Q: What does DFT-PBEsol give for ordered NaGaSe0.5Te1.5 (space group C2)?
A: The electron effective mass m* is 0.19 mₑ.

Task: estimate the DFT (LDA) result for lutetium pyrosilicate (space group P21/c).
Answer: electron effective mass m* 0.46 mₑ